Computed values

[PBEsol] Na2CdCl4 (Pbam, No. 55), (010) surface, t_film = 5.9 Å: average distance from each atom to its closest neighbor = 2.598 Å, slab thickness between the outermost nuclei = 4.527 Å, shortest interatomic distance = 2.528 Å
[PET-OMat-S (machine-learned potential)] ordered NiGe0.5Si0.5 (Pmn2_1, No. 31), (010) surface, t_film = 15.7 Å: surface energy per unit area = 1.5 J/m²
[r2SCAN+D4] LiIn (Pm-3m, No. 221), (110) surface, t_film = 14.2 Å: electronic DOS in a window of about ±0.2 eV centered on the Fermi energy = 0.265 states/eV per atom
[PBE+D3(BJ)] WMo2S6 (Cm, No. 8), two-dimensional (2D) nanosheet, 1-layer-thick film: cleavage energy Ecl = 0.5 J/m²